First-principles data

Calculations on neutral Zn on the Ag site (11-fold site) in intermetallic MgAg<sub>5</sub>Zn [No. 123] (28-site supercell, all Δμ = 0 relative to the elemental phases) with PBEsol yield a ΔE<sub>f</sub> of 0.1 eV.